the gas-phase dissociative ionization e⁻ + ZrCl(OH)3 → ZrCl(OH)2⁺ + OH + 2 e⁻
functional: r2SCAN-D4//ωB97X-D3(BJ)
remark: not checked against measurements
thermochemical threshold energy at 0 K: 12.10 eV

gas-phase DI channel e⁻ + NH2F → 2e⁻ + NHF⁺ + H
functional: ωB97M-V//ωB97X-D3(BJ)
remark: not checked against measurements; a ground state's spin is unsure
thermochemical threshold energy at 0 K: 15.45 eV

wurtzite AlN doped with 8.33% Lu on the cation sites, (0001) film, -3% biaxial strain, one Al44Lu4N48 SQS, single-domain
functional: r2SCAN+rVV10
clamped-ion piezoelectric constant e33: -0.61 C/m²
internal-strain part of the piezoelectric constant e33: 1.69 C/m²
clamped-ion elastic constant C33: 500 GPa

SiHCl2 adsorbed on Si-terminated C54-TiSi2(111) precovered with 4.4 CH3CH(CH3)O per nm², 1.36 nm² cell
functional: rev-vdW-DF2
remark: the surface itself rearranges; the layer rearranges into a higher form than its reference, and a lower one may exist; an adsorbed state may be short-lived; the layer has a lower arrangement that the search missed; the search may have missed a lower arrangement of the layer
net Bader charge on the adsorbate: -0.41 e
work function change on adsorption: 0.39 eV
highest harmonic wavenumber of the adsorbate: 2201 cm-1